## 1T-HfTe2 in P-3m1, I substituting for Te, 1 in 18
SCAN+rVV10 results
density of states within about 0.4 eV of the Fermi energy: 0.271 states/eV per atom

## tetragonal CeTeF in P4/nmm
MS-B86bl results
density of states within about 0.4 eV of the Fermi energy: 1.075 states/eV per atom
spin polarization around the Fermi energy: 99.25 %
largest on-site spin moment: 0.950 μB

## tetragonal Ni-In compound NiIn3 in P42/mnm, point defect Cd_In (6-fold site), site fraction 1/24
DFT (PBEsol) results
density of states within about 0.4 eV of the Fermi energy: 0.469 states/eV per atom

## trigonal Ni-Cu-In compound Ni3Cu5In4 in P-3m1
DFT (r2SCAN) results
density of states within about 0.4 eV of the Fermi energy: 0.406 states/eV per atom

## CaGa4 in P-1, neutral Ga vacancy (site 2 of 2), 25-atom cell
hybrid DFT (HSE06) results
density of states within about 0.4 eV of the Fermi energy: 0.267 states/eV per atom

## monoclinic hafnium zirconium niobium nitride HfZr2NbN4 in P2/m, point defect C_N (next to 2 Hf, 1 Nb and 3 Zr), site fraction 1/16
hybrid DFT (HSE06) results
density of states within about 0.4 eV of the Fermi energy: 0.300 states/eV per atom

## hexagonal ytterbium copper antimonide YbCuSb in P63/mmc, point defect Zn_Cu, site fraction 1/8
r2SCAN+SOC results
remark: doubtful
density of states within about 0.4 eV of the Fermi energy: 3.264 states/eV per atom

## trigonal Ta2TiSi3C6 in P3m1, neutral point defect Si_Ta (site 2 of 2), supercell size: 36 atoms
r2SCAN+D3(BJ) results
density of states within about 0.4 eV of the Fermi energy: 0.230 states/eV per atom